r2SCAN+rVV10 run on rhombohedral Mn2AlCr3Se8 in No. 166 finished: maximum on-site magnetic moment = 4.22 μ_B, μ_0M_s = 0.74 T, energy of the lowest non-ferromagnetic order relative to the ferromagnetic state = 2 meV per magnetic atom
r2SCAN run on spinel ZnSc2O4, (111) face finished: specific surface energy = 1.56 J/m2
revTPSS run on tetragonal MnFe2Co3 in No. 123 finished: volume = 11.2 Å³ per atom
AFQMC on cohesion (with the RPA's size correction) run on orthorhombic NaCuS2 in No. 66 finished: auxiliary-field QMC cohesive energy E_coh = 3.25 eV per atom, fraction of the cohesive energy due to electron correlation = 53 %
r2SCAN run on trigonal Ba3Si6O9N4 in No. 143 finished: compression modulus = 93 GPa
Boltzmann equation in PBEsol run on cubic Nb3Ni3C in No. 227, temperature: 300 (remark: without scattering by electrons; metallic, and in good metals electrons carry most of the heat; the lattice part leaves out scattering by electrons, so may be too high) finished: average lattice thermal conductivity at room temperature from the Boltzmann transport equation (PBEsol) = 3.63 W/m·K, smallest eigenvalue of κ_lat (PBEsol, phonon BTE, T = 300 K) = 3.63 W/m·K, lattice thermal conductivity anisotropy κ_max/κ_min at room temperature (PBEsol, BTE) = 1.00
r2SCAN run on hexagonal antiperovskite Ba3SbN finished: compression modulus = 29 GPa
r2SCAN+rVV10 run on Al5O6(BO3) in Cmc21 finished: volumetric mass density = 2.95 g/cm^3, energy relative to the most stable decomposition products = 19 meV atom⁻¹, E_coh per atom = 6.61 eV per atom; vs measured: density 2.92 g/cm³ (ceramic, 99% dense)
r2SCAN run on monoclinic MnIr5 in No. 10 finished: calculated band gap = 0.00 eV
r2SCAN run on hexagonal Y3Sc2Sb3 in No. 193 finished: magnetic moment per atom = 0.20 μB/atom
LDA run on tetragonal MnAl4 in No. 87 finished: GBT spin-spiral twist rate = 0 ° per nm
r2SCAN run on tetragonal Mn2ZnGa in No. 123 finished: magnetic moment per atom = 0.00 μB/atom
r2SCAN run on tetragonal LiLaBi2 in No. 129 finished: volume = 28.8 Å³ per atom
r2SCAN run on orthorhombic ZnSn2O5 in No. 63 finished: compression modulus = 160 GPa
the RPA on formation and cohesion (on r2SCAN's orbitals) run on NiBe4Al in F-43m finished: cohesive energy E_coh from ACFDT-RPA = 3.66 eV per atom, formation energy E_f at the RPA level = -0.284 eV per atom
r2SCAN run on orthorhombic Ti6Ge5 in No. 72 finished: volumetric mass density = 6.19 g/cm^3, energy relative to the most stable decomposition products = 15 meV atom⁻¹, E_coh per atom = 5.02 eV per atom, N(E_F) = 0.85 per eV per atom
r2SCAN run on rhombohedral Zr4PbC3 in No. 166 finished: compression modulus = 157 GPa
r2SCAN run on tetragonal Sc4TiNi5 in No. 123 finished: volume = 15.2 Å³ per atom
r2SCAN run on tetragonal Sr2TeF2 in No. 139 finished: volumetric mass density = 4.96 g/cm^3, energy relative to the most stable decomposition products = 16 meV atom⁻¹, E_coh per atom = 4.87 eV per atom
r2SCAN run on cubic MgZn3O4 in No. 221 finished: enthalpy of formation = -1.90 eV per atom
the RPA on the bulk modulus (on r2SCAN's orbitals) run on Heusler ScAu2Al finished: random phase approximation (RPA) bulk modulus B = 134.1 GPa
HSE06 run on thortveitite-type indium germanate finished: calculated band gap = 3.82 eV; vs measured: band gap 4.43 eV
r2SCAN run on tetragonal MgAs2 in No. 98 finished: volume = 24.1 Å³ per atom
r2SCAN run on tetragonal ThHg2Sn in No. 123, (111) face finished: work function φ = 3.82 eV